Computed values

HfSn$_2$S$_4$Se$_2$ in Cm was studied in DFT (LDA), where its m$_e$* equals 0.74 m_0.
Mo2IrAg2Pt3 in Pmm2 (on the lattice of Mo2IrCo2Pt3) was studied in DFT-PBEsol, where its bulk modulus K equals 396 GPa.
ordered Si$_{0.5}$Sn$_{0.5}$ in P3m1 was studied in DFT (LDA), where its E$_f$ equals 0.15 eV atom⁻¹.
Within rVV10, HfSnSe$_2$Te$_2$ in Cm is found to have a calculated band gap of 0.00 eV.